DFT results

formula, symmetry, system, functional, remark, workfunction [eV]
Ag5 Au6 In1, Immm, "(001) slab, 18.2 Å film", HSEsol, -, 4.6
C1 In1 Nb1 Ta1, P-6m2, "(11-20) slab, 7.9 Å film", r2SCAN meta-GGA, -, 3.8
Ga1 Mg2 Mn1 N4, Pmn2_1, "(010) slab, 11.4 Å film", GGA-PBEsol, -, 3.2
Ga1 Pd1 Rh1 Zn1, P4mm, "(110) slab, 10.7 Å film", DFT-LDA, -, 5.1
C2 Ge1 In1 Mo4, P-6m2, "(11-20) slab, 7.8 Å film", HISS, -, 4.2
Ge1 Pd1 Y2, P2_1/m, "(100) slab, 10.8 Å film", r2SCAN+SOC, -, 3.0
ordered ScTe0.5S0.5, P6_3/mmc, "(11-20) slab, 9.5 Å film", r2SCAN meta-GGA, -, 3.3
Ba1 F1 Mn1 P1, P4/nmm, "(100) slab, 5.9 Å film", GGA-PBEsol, doubtful, 2.6
Ag1 Cu7, P4/mmm, "(110) slab, 3.7 Å film", DFT-LDA, -, 4.9
O5 Ru1 W1, Pmma, "(100) slab, 5.8 Å film", rev-vdW-DF2, -, 5.0
Al, -, "(0001) slab, about 14 Å thick, with In for the outermost Al", HSE06 hybrid DFT, -, 3.8
η-AuSn4, Ccce, "(010) slab, 5.9 Å film", HSEsol, -, 3.8
Hf1 Mo1 Ni1 Ti1, -, "(110) slab, about 9 Å thick, with Co for the outermost Ni", r2SCAN meta-GGA, doubtful, 4.4
Al2 Ba1 Pt1, Cmcm, "(001) slab, 11.0 Å film", rMS-RPBEl, -, 3.2
In1 Ir4 Y5, P4/mmm, "(110) slab, 4.7 Å film", N12, -, 2.9
FeGa2Al6, P-62m, "(10-10) surface, 12.1 Å film", GGA-PBEsol, -, 4.3